Si$_\text{Al}$ in WCrFeAl [F-43m, cubic] (sublattice concentration 1/8) was studied in BEEF-vdW, where its N(E) within ~0.4 eV of E$_{F}$ equals 0.938 states/eV per atom, its spin polarization ratio near the Fermi energy equals -44.73 %, its total spin moment per cell equals 6.744 μB and its largest local magnetic moment (spin contribution) equals 0.598 μB.

Within DFT-PBEsol, Al substituting for Sn in D019 Ti3Sn [P63/mmc] (1 in 6) is found to have a N(E) within ~0.4 eV of E$_{F}$ of 1.159 states/eV per atom.

Within DFT-r2SCAN, Ti$_\text{Zr}$ (site 3 of 5) in Zr$_{12}$PdIn$_{3}$ [P4/mmm, tetragonal] (8.33% Ti doping) is found to have a N(E) within ~0.4 eV of E$_{F}$ of 1.007 states/eV per atom.

Within DFT-r2SCAN, a neutral Sb vacancy (site 2 of 2) in La8Sb5Te [I-4] (28-atom cell) is found to have a N(E) within ~0.4 eV of E$_{F}$ of 0.992 states/eV per atom.

Y$_{3}$Cu$_{2}$Ga$_{7}$ [C2/m, monoclinic] was studied in DFT-HSE06, where its N(E) within ~0.4 eV of E$_{F}$ equals 0.255 states/eV per atom.

TiIrSi [Pnma, orthorhombic] was studied in DFT-r2SCAN, where its N(E) within ~0.4 eV of E$_{F}$ equals 0.608 states/eV per atom.

A neutral Ge-on-Si antisite (site 2 of 5) in Ge2Si5C [P3m1] (32-atom cell) was studied in WC, where its N(E) within ~0.4 eV of E$_{F}$ equals 0.092 states/eV per atom.

WPd$_{2}$Pt [Fmmm, orthorhombic] was studied in DFT-HSE06, where its N(E) within ~0.4 eV of E$_{F}$ equals 0.386 states/eV per atom.

Within HISS, Al$_\text{Si}$ in LaMn$_{2}$BSi$_{2}$ [P4/mmm, tetragonal] (sublattice concentration 1/8) is found to have a N(E) within ~0.4 eV of E$_{F}$ of 0.153 states/eV per atom, a spin polarization ratio near the Fermi energy of 28.86 %, a total spin moment per cell of 8.496 μB and a largest local magnetic moment (spin contribution) of 1.515 μB.

Hg substituting for Al (2-fold site) in FeAl5 [I4/mcm] (1 in 40) was studied in DFT-HSE06, where its N(E) within ~0.4 eV of E$_{F}$ equals 0.377 states/eV per atom.

Within HSEsol, Nb$_\text{Rh}^{×}$ in Nb$_{3}$Rh [P4/mmm, tetragonal] (32-atom simulation cell) is found to have a N(E) within ~0.4 eV of E$_{F}$ of 0.631 states/eV per atom.

Within HISS, Lu$_\text{Ag}$ in alpha′-Ag$_{3}$In (sublattice concentration 1/24) (remark: doubtful) is found to have a N(E) within ~0.4 eV of E$_{F}$ of 0.278 states/eV per atom.

InAl8 [I4/mmm] was studied in HSEsol+SOC (remark: doubtful), where its N(E) within ~0.4 eV of E$_{F}$ equals 0.394 states/eV per atom.

Within WC, In$_\text{Zn}$ (6-fold site) in SrZn$_{5}$ [P6/mmm, hexagonal] (sublattice concentration 1/30) is found to have a N(E) within ~0.4 eV of E$_{F}$ of 0.364 states/eV per atom.

Within DFT-PBEsol, W$_\text{Mo}$ (next to 3 Co, 6 Mo and 3 Ru) in MoRu$_{5}$Co [P3m1, trigonal] (25% W doping) is found to have a N(E) within ~0.4 eV of E$_{F}$ of 0.966 states/eV per atom, a spin polarization ratio near the Fermi energy of -2.02 %, a total spin moment per cell of 2.743 μB and a largest local magnetic moment (spin contribution) of 1.190 μB.

V$_\text{Al}^{×}$ (next to 8 Fe and 2 Ga) in Fe$_{10}$GaAl$_{5}$ [C2, monoclinic] (32-atom simulation cell) was studied in DFT-HSE06, where its N(E) within ~0.4 eV of E$_{F}$ equals 0.355 states/eV per atom, its spin polarization ratio near the Fermi energy equals -35.87 %, its total spin moment per cell equals 51.67 μB and its largest local magnetic moment (spin contribution) equals 2.955 μB.

Within DFT-PBEsol, HfRh$_{6}$Sn [P4/mmm, tetragonal] is found to have a N(E) within ~0.4 eV of E$_{F}$ of 0.941 states/eV per atom.

Within rVV10, Sn$_\text{Pt}^{×}$ in NbSnPt$_{2}$S$_{8}$ [C2/m, monoclinic] (24-atom simulation cell) (remark: doubtful: the cells may differ in a second way, such as a distortion that only some of them made, so their differences needn't come from the stated change) is found to have a N(E) within ~0.4 eV of E$_{F}$ of 0.209 states/eV per atom.

ScPd$_{5}$Si [P4/mmm, tetragonal] was studied in r2SCAN+SOC, where its N(E) within ~0.4 eV of E$_{F}$ equals 0.194 states/eV per atom.

Ge$_\text{Ga}^{×}$ (4-fold site) in Sr$_{2}$Zn$_{4}$Ga$_{3}$Ge [C222, orthorhombic] (30-atom simulation cell) was studied in HISS, where its N(E) within ~0.4 eV of E$_{F}$ equals 0.281 states/eV per atom.

Within DFT-r2SCAN, Pd$_\text{Pt}$ in Ru$_{4}$Pt [P6$_{3}$/mmc, hexagonal] (12.5% Pd doping) is found to have a N(E) within ~0.4 eV of E$_{F}$ of 0.915 states/eV per atom.

Within r2SCAN+SOC, Be$_\text{Al}$ in 211 MAX phase Ta$_{2}$AlC (12.5% Be doping) is found to have a N(E) within ~0.4 eV of E$_{F}$ of 0.289 states/eV per atom.

MnFe4Pt3Ni4 [Pmmm] was studied in DFT-PBEsol, where its N(E) within ~0.4 eV of E$_{F}$ equals 0.963 states/eV per atom, its spin polarization ratio near the Fermi energy equals -27.30 % and its largest local magnetic moment (spin contribution) equals 3.087 μB.

W substituting for Ta in MgTaRh2 [P4/mmm] (1 in 8) was studied in DFT-r2SCAN, where its N(E) within ~0.4 eV of E$_{F}$ equals 0.514 states/eV per atom.

Within DFT-HSE06, V$_\text{In}^{×}$ (site 4 of 4) in In$_{9}$Sn$_{2}$Bi [P4/mmm, tetragonal] (24-atom simulation cell) is found to have a N(E) within ~0.4 eV of E$_{F}$ of 0.460 states/eV per atom.

Zr$_{4}$CoNi$_{3}$Si$_{4}$ [Pm, monoclinic] was studied in DFT-r2SCAN, where its N(E) within ~0.4 eV of E$_{F}$ equals 0.559 states/eV per atom and its energy of mixing ΔE$_{mix}$ (reference states: ZrCoSi and ZrNiSi, both in space group Pnma) equals 4.923 meV/atom.

Within DFT-PBEsol, an atomically thin sheet of W$_{2}$ReMoS$_{6}$Se$_{2}$ is found to have a N(E) within ~0.4 eV of E$_{F}$ of 0.288 states/eV per atom and a mixing energy relative to isostructural WMoS$_{3}$Se and WReS$_{3}$Se sheets of 3.497 meV/atom.

Nb$_{6}$Ru$_{7}$ [R-3m, rhombohedral] was studied in DFT (LDA), where its N(E) within ~0.4 eV of E$_{F}$ equals 1.175 states/eV per atom.

Within DFT-r2SCAN, V$_\text{Zn}^{×}$ in Cu$_{3}$Zn [C2/m, monoclinic] (32-atom simulation cell) is found to have a N(E) within ~0.4 eV of E$_{F}$ of 0.267 states/eV per atom.

Within AM05, a neutral Ge vacancy (next to 1 C) in Ge3SiC [C2/m] (30-atom cell) is found to have a N(E) within ~0.4 eV of E$_{F}$ of 0.215 states/eV per atom.

Ca$_{2}$AgGa$_{3}$Ge$_{4}$ [C222, orthorhombic] was studied in DFT-r2SCAN, where its N(E) within ~0.4 eV of E$_{F}$ equals 0.273 states/eV per atom.

Within TM, N$_\text{O}$ (site 1 of 4) in Ba$_{2}$Ta$_{5}$O$_{9}$ [P4/mmm, tetragonal] (sublattice concentration 1/18) is found to have a N(E) within ~0.4 eV of E$_{F}$ of 0.168 states/eV per atom.